Simulation summary

When gallium on the silicon site (GaSi) in orthorhombic Si2CN4 (Aea2, no. 41) is calculated with DD-RSH-CAM (remark: the carriers may be the host's own; a charge may not be stable; this method missed its lab check), the (+1/0) CTL above the VBM is 0.91 eV and the (+1/0) CTL below the CBM is 6.54 eV.